O vacancy near the amorphous Hf0.5Zr0.5O2/amorphous SiO2 interface (0.3 Å deep in a-Hf0.5Zr0.5O2, measured from interface 1) was studied in HISS (remark: one site in one model; a metastable level in HSE06; the same calculation in HSE06 missed its lab check), where its Fermi level above the amorphous Hf0.5Zr0.5O2 VBM at which charge states +1 and 0 have equal formation energy equals 3.02 eV.